First-principles data

Compound	Space group	Theory	Computed energy band gap [eV]
Bi2V3(PO4)6	P1	HSE06	1.97